Calculated properties

HSE06 predicts that a (110)-oriented film of Ta3In (about 7 Å thick, with Cd for the outermost In) has a theoretical band gap of 0.00 eV.
HSE06 gives a Hf substitutional on In (Hf_In) in Mg2CuInSe4 (Cm, #8) (1 in 6) a theoretical widest gap near the Fermi level of 1.128 eV and a theoretical gap between filled and empty levels of 0.000 eV.
r²SCAN predicts that a Ba substitutional on Cs (Ba_Cs) in Cs2VCl4Br2 (I4/mmm, #139) (1 in 8) has a spin polarisation near the Fermi level of 99.94 %, a net spin moment of the cell of 5 μB and a largest spin moment on one atom of 1.242 μB.
PBEsol gives a S substitutional on Te (S_Te) (site 2 of 2) in Nb2Te (C2/m, #12) (1 in 12) a substitution energy of -1.15 eV.
PBEsol predicts that MgFe4Rh5 (P4/mmm, #123) has a formation energy of -0.08 eV per atom.
PBEsol predicts that a Cu substitutional on Co (Cu_Co) in Fe2CoGe (F-43m, #216) (25% Cu) has a lattice constant a of 5.661 Å, a mean distance from the doped site to its 8 nearest neighbours of 2.477 Å and a change in volume per atom of 1.526 %.
PBEsol gives an Au substitutional on Nb (Au_Nb) in A15 Nb3In (1 in 24) a substitution energy of -0.49 eV.
PET-OMat-S (machine-learned potential) gives Ge5S2Se2Te (R3m, #160) a bulk modulus of 34 GPa.